{"formula": "solid phase of Mn(CO)₄(NO)", "case": "molecular solid, C2/c, 2 f.u. per primitive cell", "xc": "rev-vdW-DF2", "remark": "the crystal's bond lengths may be wrong, to judge by measurements", "mean Mn-C bond length [Å]": 1.837, "mean Mn-N bond length [Å]": 1.686, "shortest intermolecular O-C contact [Å]": 3.13, "shortest intermolecular O-O contact [Å]": 3.04, "shortest intermolecular O-N contact [Å]": 3.35, "shortest intermolecular Mn-O contact [Å]": 3.72}